gaseous CHFCl2 (name: dichlorofluoromethane) was studied in PBE0-D3(BJ)//ωB97X-D3(BJ), where its VIE equals 11.55 eV and its adiabatic ionisation potential (AIP) equals 11.08 eV. gaseous MoOClI (name: chloroiodooxomolybdenum) was studied in ωB97M-V//ωB97X-D3(BJ) (remark: not checked against measurements; spin-contaminated), where its VIE equals 9.24 eV. Within PBE0-D3(BJ)//ωB97X-D3(BJ), gaseous TiF(NMe2) (name: (dimethylamido)fluorotitanium) (remark: not checked against measurements) is found to have a VIE of 6.67 eV, an adiabatic ionisation potential (AIP) of 6.52 eV, a vertical first electron affinity of 0.40 eV, an electron affinity E(optimized neutral) − E(optimized anion) of 0.47 eV and a vertical photodetachment energy of the anion of 0.52 eV. gaseous GeF2 (name: difluorogermylene) was studied in ωB97M-V//ωB97X-D3(BJ), where its VIE equals 11.85 eV. Within ωB97M-V//ωB97X-D3(BJ), gaseous AsI (name: arsenic monoiodide) (remark: not checked against measurements) is found to have a VIE of 8.49 eV, an adiabatic ionisation potential (AIP) of 8.43 eV and an electron affinity E(optimized neutral) − E(optimized anion) of 1.53 eV. gaseous LaI3 (name: lanthanum triiodide) was studied in CCSD(T)//ωB97X-D3(BJ), where its VIE equals 9.53 eV. Within PBE0-D3(BJ)//ωB97X-D3(BJ), gaseous FNO2 (name: nitryl fluoride) (remark: not checked against measurements) is found to have a VIE of 13.40 eV, an adiabatic ionization energy (cation is a weakly bound complex of fragments) of 11.95 eV, an EA_ad (anion greatly elongated) of 1.77 eV and a VDE (pronounced bond lengthening in the anion) of 3.68 eV. gaseous HfEt (name: ethylhafnium) was studied in CCSD(T)//ωB97X-D3(BJ) (remark: not checked against measurements), where its VIE equals 6.37 eV and its adiabatic ionization potential with rearrangement of the cation equals 6.38 eV. Within r2SCAN-D4//ωB97X-D3(BJ), gaseous Zr(SH)2 (name: bis(sulfanyl)zirconium) (remark: not checked against measurements; a ground state's spin is unsure) is found to have a VIE of 7.09 eV, an adiabatic ionisation potential (AIP) of 6.79 eV, a vertical first electron affinity of 1.04 eV and an electron affinity E(optimized neutral) − E(optimized anion) of 1.23 eV. gaseous AuMe(NH3) (name: ammine(methyl)gold) was studied in r2SCAN-D4//ωB97X-D3(BJ) (remark: not checked against measurements), where its VIE equals 8.48 eV and its adiabatic ionisation potential (AIP) equals 8.36 eV. Within ωB97M-V//ωB97X-D3(BJ), gaseous Si(NMe2)(OEt) (name: (dimethylamido)(ethoxo)silicon) (remark: not checked against measurements) is found to have a VIE of 8.59 eV and an adiabatic ionisation potential (AIP) of 8.02 eV. Within PBE0-D3(BJ)//ωB97X-D3(BJ), gaseous SnMe3(GeH3) (name: (germyl)trimethyltin) (remark: not checked against measurements) is found to have a VIE of 8.98 eV and an adiabatic ionisation potential (AIP) of 8.13 eV. Within r2SCAN-D4//ωB97X-D3(BJ), gaseous InO (name: indium monoxide) (remark: not checked against measurements) is found to have a VIE of 9.01 eV, an adiabatic ionization energy (cation is a weakly bound complex of fragments) of 9.13 eV, a vertical first electron affinity of 2.03 eV, an electron affinity E(optimized neutral) − E(optimized anion) of 2.24 eV and a vertical photodetachment energy of the anion of 2.17 eV. gaseous LaCl3(OMe2) (name: trichloro(dimethyl ether)lanthanum) was studied in r2SCAN-D4//ωB97X-D3(BJ) (remark: not checked against measurements), where its VIE equals 9.80 eV, its adiabatic ionisation potential (AIP) equals 9.36 eV, its electron affinity E(optimized neutral) − E(optimized anion) equals 0.72 eV and its vertical photodetachment energy of the anion equals 1.26 eV. Within r2SCAN-D4//ωB97X-D3(BJ), gaseous Ge(dmamp)2 (name: bis(1-dimethylamino-2-methyl-2-propoxo)germanium) (remark: not checked against measurements) is found to have a VIE of 6.71 eV and an adiabatic ionisation potential (AIP) of 6.12 eV. Within CCSD(T)//ωB97X-D3(BJ), gaseous SbCl3(OH2) (name: aquatrichloroantimony) (remark: not checked against measurements) is found to have a VIE of 10.27 eV, an adiabatic ionisation potential (AIP) of 9.65 eV, a vertical first electron affinity of 0.25 eV, an electron affinity (adiabatic, anion in loosely held pieces) of 1.91 eV and an anion VDE (anion is a weakly bound complex of fragments) of 3.95 eV. Within PBE0-D3(BJ)//ωB97X-D3(BJ), gaseous SiH3(iBu) (name: isobutylsilane) (remark: not checked against measurements) is found to have a VIE of 10.30 eV and an adiabatic ionisation potential (AIP) of 9.33 eV. gaseous BrF2 (name: bromine difluoride) was studied in r2SCAN-D4//ωB97X-D3(BJ) (remark: not checked against measurements), where its VIE equals 11.68 eV, its adiabatic ionisation potential (AIP) equals 10.76 eV, its vertical first electron affinity equals 3.35 eV, its electron affinity E(optimized neutral) − E(optimized anion) equals 4.31 eV and its vertical photodetachment energy of the anion equals 4.42 eV. gaseous SiEtF (name: ethylfluorosilicon) was studied in r2SCAN-D4//ωB97X-D3(BJ) (remark: not checked against measurements), where its VIE equals 8.56 eV, its adiabatic ionisation potential (AIP) equals 8.24 eV, its vertical first electron affinity equals 0.52 eV and its vertical photodetachment energy of the anion equals 0.79 eV. gaseous CH2Cl (name: chloromethyl radical) was studied in B2GP-PLYP-D3(BJ)//ωB97X-D3(BJ) (remark: not checked against measurements), where its VIE equals 8.82 eV, its vertical first electron affinity equals -0.07 eV and its vertical photodetachment energy of the anion equals 1.49 eV. Within PBE0-D3(BJ)//ωB97X-D3(BJ), gaseous P(OEt)2 (name: diethoxophosphorus) (remark: not checked against measurements) is found to have a VIE of 7.45 eV, an adiabatic ionisation potential (AIP) of 6.33 eV, a vertical first electron affinity of 0.17 eV, an electron affinity E(optimized neutral) − E(optimized anion) of 0.49 eV and a vertical photodetachment energy of the anion of 0.75 eV. Within ωB97M-V//ωB97X-D3(BJ), gaseous InMe2(OSiH3) (name: dimethyl(siloxo)indium) (remark: not checked against measurements) is found to have a VIE of 9.71 eV, an adiabatic ionisation potential (AIP) of 8.80 eV, an electron affinity E(optimized neutral) − E(optimized anion) of 0.76 eV and a vertical photodetachment energy of the anion of 1.72 eV. Within B2GP-PLYP-D3(BJ)//ωB97X-D3(BJ), gaseous IrCl (name: iridium monochloride) (remark: not checked against measurements; not a one-electron transition, so may not be a spectrum's first strong band) is found to have a VIE of 9.12 eV. Within B2GP-PLYP-D3(BJ)//ωB97X-D3(BJ), gaseous CoO2 (name: cobalt dioxide) (remark: not checked against measurements; a ground state's spin is unsure) is found to have a VIE of 10.73 eV, a vertical first electron affinity of 3.09 eV and an electron affinity E(optimized neutral) − E(optimized anion) of 3.22 eV.